Crystal & Symmetry & Method & Electron density of states mass [m_e] & Effective density of conduction states at 300 K [per cm³] & Distance to the next conduction band [eV] & Hole mass [m_e] & Hole density of states mass [m_e] & Effective density of valence states at 300 K [per cm³] \\
\hline
CsLiB$_{2}$Br$_{8}$ & R$\bar{3}$ & r2SCAN+rVV10 & 6.0 & 3.7e+20 & 0.00 & 5.1 & 15 & 1.4e+21 \\